Calculated properties

formula & system & theory & remark & dopant solution energy with corundum Al2O3 and monoclinic ZrO₂ as reservoirs [eV per Al] \\
\hline
a free-standing (111) film of 6 cation layers cut from polar orthorhombic (Pca21) ZrO2 & polar axis c, 1×2 cell, with 2 × (OH⁻ added on the positive face and H⁺ added on the negative face), doped with 2 Al for Zr and 1 O vacancy per 92 Å² cell, dopants in the outermost cation layer at the polarization's positive face & r2SCAN on r2SCAN+rVV10 geometries & not checked against measurements; includes a lasting rearrangement of the host & 0.302 \\